wurtzite Al0.67Sc0.33N with Ca on 8.33% of the cation sites and O on 8.33% of the anion sites, stress-free, one quasi-random Al28Sc16Ca4N44O4 cell, single domain / r2SCAN (remark: not checked against measurements) / elastic stiffness constant C11: 267 GPa / elastic stiffness constant C12: 142 GPa / elastic stiffness constant C13: 125 GPa / elastic stiffness constant C33: 200 GPa / elastic stiffness constant C44: 90 GPa
TaN (P-6m2), He migration by the interstitial mechanism, at the highest saddle for diffusion along [001], He next to 3 Ta and 3 N / r2SCAN / shortest He-Ta interatomic distance: 1.94 angstrom / shortest He-N interatomic distance: 1.95 angstrom / distance from He to the nearest ideal Ta lattice site: 1.81 angstrom / He jump distance: 1.36 angstrom
(Mg, Si)-codoped w-AlN with Mg on 16.7% and Si on 16.7% of cation sites, (0001) film, -3% epitaxial strain, one Al₃₂Mg₈Si₈N₄₈ SQS supercell / r2SCAN+rVV10 (remark: not checked against measurements) / unit-cell edge length a: 3.023 angstrom / lattice parameter c: 5.068 angstrom
an isolated pair of neutral O and Re atoms, lowest electronic state found, head-on collision, by centre-of-mass energy / scalar-relativistic CCSD(T) (remark: not checked against measurements) / distance of closest approach r0 at E = 300 eV: 0.677 angstrom / distance of closest approach r0 at E = 1000 eV: 0.4797 angstrom / distance of closest approach r0 at E = 3000 eV: 0.3264 angstrom
the gas-phase reaction [GaH2F]2 → 2 GaH2F / r2SCAN-D4//PBE0-D3(BJ) (remark: not checked against measurements) / dissociation enthalpy at 298 K: 167.9 kJ mol⁻¹
α-AlF₃(01-12) decorated with a single added AlF₃ unit, ligand transfer F* + TiCl4 → Cl* + TiFCl3, which hands Cl to the added Al atom (originally bonded to 5 F), lateral cell area of 1.92 nm² / transition-state theory on HSE06-D3(BJ)//r2SCAN+rVV10 (remark: r2SCAN+rVV10 missed its lab check on barriers; a higher saddle may lie on the way; a lower path may exist; the barrier may be largely the molecule's release from another site) / log10 r (r in s⁻¹ per free site) from the gas phase at 1 Torr, 350 °C: -0.8 / log10 k_ads→TS (s⁻¹) at 150 °C, adsorbed state as reactant: -6.6 / log10 k_ads→TS (s⁻¹) at 250 °C, adsorbed state as reactant: -2.7 / log10 k_ads→TS (s⁻¹) at 350 °C, adsorbed state as reactant: -0.1
amorphous oxide with a metal composition of In:Ga:Zn = 1:2:1, Ga atom (bonded to 4 O; 2.47 Å from the defect) at interstitial H (charge -1; as a hydroxyl; nearest metals Zn at 2.3 Å, Zn at 2.4 Å, Ga at 2.5 Å, In at 2.7 Å and In at 3.0 Å) / r2SCAN (remark: such values missed their lab check; a learned potential made the glass; metals trap two of the electrons, and in HSE06 such forms are almost never as stable as charge +1) / ⁷¹Ga quadrupole coupling constant (C_Q): -13.8 MHz / quadrupole asymmetry parameter η: 0.64
gas-phase silylation Rh(acac)3 + SiH4 → Rh(SiH3)(acac)2 + Hacac, Hacac: acetylacetone (enol), acac: acetylacetonate / transition-state theory with Eckart tunneling on ωB97M-V//ωB97X-D3(BJ) (remark: not checked against measurements; part of the path wasn't followed, so the barrier may be higher) / common logarithm of the high-pressure limiting rate coefficient in cm³ molecule⁻¹ s⁻¹ at 100 °C: -30.2 / common logarithm of the high-pressure limiting rate coefficient in cm³ molecule⁻¹ s⁻¹ at 200 °C: -26.5 / common logarithm of the high-pressure limiting rate coefficient in cm³ molecule⁻¹ s⁻¹ at 300 °C: -24.0 / common logarithm of the high-pressure limiting rate coefficient in cm³ molecule⁻¹ s⁻¹ at 400 °C: -22.3
amorphous oxide with a metal composition of In:Ga:Zn = 2:1:1, In atom (bonded to 5 O; 2.59 Å from the defect) at interstitial H (charge -1; as a hydroxyl; nearest metals Ga at 2.4 Å, Zn at 2.5 Å, In at 2.6 Å, Zn at 2.7 Å and Ga at 3.1 Å) / HSE06 on r2SCAN geometries (remark: such values missed their lab check, which had only other elements; a learned potential made the glass; metals trap two of the electrons, and in HSE06 such forms are almost never as stable as charge +1; includes a lasting rearrangement of the glass) / QCC C_Q for In-115: -227 MHz
theta-Al₂O₃ (No. 12), vacancy-mediated nitrogen diffusion on the oxygen sublattice, path: the lowest for long-range travel along one line, charge +1 / r2SCAN (remark: a rival form or path lies close; not checked against measurements) / lowest principal component of the activation elastic dipole tensor, transition state minus the orientation average of the ground state (positive if the crystal expands): -22.4 eV / middle principal value of the elastic dipole difference between the transition state and the orientational average of the ground state, positive for expansion: 8.6 eV / maximum eigenvalue of the elastic dipole difference P_saddle − ⟨Pgs⟩, with ⟨ ⟩ the average over orientations (positive = expansive): 12.3 eV
Ni₂ZrSi₂ (No. 139), r²SCAN geometry / HSE06 / ballistic conductance per unit area across the (001) plane: 0.907 ×10¹⁵ S/m² / ballistic conductance per unit area across the (100) plane: 0.691 ×10¹⁵ S/m² / ballistic conductance per unit area across the (110) plane: 0.665 ×10¹⁵ S/m² / ballistic conductance per unit area across the (101) plane: 0.734 ×10¹⁵ S/m² / ballistic conductance per unit area across the (111) plane: 0.676 ×10¹⁵ S/m²
the gas-phase dissociation Co(allyl)(CO)2 → Co(CO)2 + allyl / ωB97M-V//ωB97X-D3(BJ) (remark: not checked against measurements) / bond dissociation energy D_0: 2.38 eV
neutral hydrolysis of the Si–H bond of SiGe in aqueous media (cluster model: Si(GeH₃)₃–H), extra explicit H2O: 3, medium: pure water, mechanism: associative / ωB97M-V/C-PCM//B3LYP-D4 (remark: this method missed its lab check; in ωB97M-V/SMD it lies below a neighboring minimum, so is no barrier from that side) / G(TS1) − ΣG(isolated reactants) at 25 °C (Si–O bond formation and 2 H transfers): 121.2 kJ mol⁻¹
Ga₂O₃ with an amorphous structure, O atom (neighbours Ga at 1.93 Å (which has 5 O), Ga at 1.97 Å (4 O), Ga at 1.99 Å (5 O); 2.79 Å from the defect) at an O vacancy (charge +1; the missing O was bonded to 3 Ga; nearest metals Ga at 1.7 Å, Ga at 1.9 Å, Ga at 2.5 Å, Ga at 3.0 Å and Ga at 3.5 Å) / LAK on r2SCAN geometries (remark: not checked against measurements; a learned potential made the glass; this form is never the stable one in HSE06) / ¹⁷O isotropic hfcc: -49.4 MHz / oxygen-17 principal hyperfine parameter A of smallest magnitude: -39.1 MHz / ¹⁷O HFC tensor principal value of intermediate magnitude: -39.3 MHz / principal value of A(¹⁷O) with the largest magnitude: -69.8 MHz
gaseous FeOF2, name: difluorooxoiron / ωB97M-V//ωB97X-D3(BJ) (remark: not checked against measurements) / EA_v: 3.25 eV
β-Si₃N₄(0001) substrate with reactive-site densities of 6.0 NH₂/nm² and 6.0 NH/nm², reaction N-HfCl3* + NH3 + NH3 → N-HfCl2(NH2)* + NH3·HCl (co-reactant's ligand exchange; following N-H* + HfCl4 → N-HfCl3* + HCl; the grafted Hf is bonded to one N and three NH2 of the surface), 1.50 nm² slab cell / r2SCAN+rVV10 / zero-point energy correction to the activation energy from the adsorbed state: 0.08 eV / ΔZPE of the transition state relative to the separated reactants: 0.22 eV / zero-point correction to the co-adsorption energy of both molecules before reaction: 0.14 eV
vacancy-compensated Ba-doped Pca2₁ Hf₀.₅Zr₀.₅O₂, Ba on 3.12% of cation sites and vacancies on 1.56% of O sites, (001) film, 0% epitaxial strain, one Zr₁₆Hf₁₅BaO₆₃ SQS supercell / r2SCAN+rVV10 / Ba effective coordination number: 7.0 / mean bond distance of Ba to its bonded neighbours: 2.596 angstrom / Hf effective coordination number: 6.7 / mean bond distance of Hf to its bonded neighbours: 2.129 angstrom / Zr effective coordination number: 6.6 / mean bond distance of Zr to its bonded neighbours: 2.144 angstrom
InGaZnO₄ with an amorphous structure, O atom (bonded to 1 In, 2 Ga and 1 Zn; 2.95 Å from the defect) at interstitial H (charge +1; as a hydroxyl; nearest metals Ga at 2.4 Å, Zn at 2.4 Å, Zn at 2.5 Å, Zn at 2.8 Å and Ga at 2.9 Å) / r2SCAN (remark: such values missed their lab check; a learned potential made the glass) / ¹⁷O quadrupolar coupling constant C_Q: 2.45 MHz / quadrupole asymmetry parameter η: 0.38
cassiterite (SnO₂), nitrogen-for-oxygen substitution next to an oxygen-site vacancy, ground-state structure at each charge state q / r2SCAN (remark: the supercell may bias an open shell's anisotropy; not checked against measurements) / lowest principal value of the force dipole tensor at defect charge q = +2, Fermi level at the top of the valence band (positive when it dilates the crystal): -4.7 eV / intermediate principal double-force moment of the defect (elastic dipole, positive = expansive), charge +2, Fermi level at the top of the valence band: 10.2 eV / largest principal value of the elastic dipole tensor in charge state +2 with the Fermi level at the VBM (positive for lattice expansion): 11.7 eV
clean (111) surface of copper, reaction Hf(NMe2)4 → C8H23HfN4* + H* (by C-H scission; Hf(NMe2)4 = tetrakis(dimethylamido)hafnium) at a full inhibitor layer of pivalic acid (bound by tBuCOOH → C5H9O2* + ½ H2; 3.4 per nm²), 10 Pa gas pressure, 1.48 nm² cell / transition-state theory on rev-vdW-DF2//r2SCAN+rVV10 (remark: not checked against measurements; the inhibitors move aside, over an unknown barrier; with estimated vibrations) / Arrhenius activation energy for reaction from the adsorbed state (250 °C): 1.84 eV / common logarithm of the forward reaction rate coefficient (per second, from the adsorbed state) at 250 °C: -7.8 / log10 of the reaction probability at 250 °C: -23.0
cubic GaAs, arsenic on the gallium site next to a gallium-site vacancy, ground-state structure at each charge state q / r2SCAN / relaxation volume in charge state -1 with the Fermi level at the valence band maximum: -13.6 Å³ / defect relaxation volume in charge state -1 at EF = E_CBM: -31.3 Å³ / lower bound over defect orientations of the formation energy change per unit tensile biaxial strain in the (001) plane, charge -1, Fermi level at VBM: 70 meV/% / maximum dE_f/dε over defect orientations for biaxial tensile strain in the (001) plane, q = -1, EF at the VBM: 72 meV/% / strain derivative of the defect formation energy for uniaxial stress along [110] (tensile strain positive), charge state -1, EF at the VBM, minimum over defect orientations: 28 meV/% / upper limit over orientations of the formation energy vs. tensile strain slope, uniaxial stress along [110], charge -1, Fermi energy at the valence band edge: 41 meV/%
bare Pt(111), reaction Hf(NMe2)4 → C8H23HfN4* + H* (by C-H scission; Hf(NMe2)4 = tetrakis(dimethylamido)hafnium) at a full inhibitor layer of acetylacetone (enol) (bound by Hacac → C5H7O2* + ½ H2; 2.4 per nm²), 1.67 nm² cell / r2SCAN+rVV10 / d(C–H) of the reacting pair at the TS: 1.38 angstrom / d(H–Pt) of the reacting pair at the TS: 1.77 angstrom / d(C–Pt) of the reacting pair at the TS: 3.28 angstrom
Pca2₁ ZrO₂ with In on 12.5% and Ta on 12.5% of the cation sites, unstressed, disorder represented by a single Zr₂₄In₄Ta₄O₆₄ quasirandom cell / r2SCAN+rVV10 (remark: not checked against measurements) / bulk modulus K (VRH): 192 GPa / Hill average of the shear modulus, μH: 103 GPa
first transition state for cleavage of the Si-N bond in the silicon nitride cluster model Si(NH₂)₃-NHSiH₃ by aqueous H₂F₃⁻, 3 further explicit waters, etchant at 1 mol/L, associative path; at this point: Si-F forms / B3LYP-D4/C-PCM / d(Si–N) for the bond to the leaving group: 1.709 angstrom / imaginary frequency magnitude: 124 cm⁻¹ / internuclear distance of the nascent Si–F bond: 2.308 angstrom / ∠(incoming group···central atom–leaving group): 78 °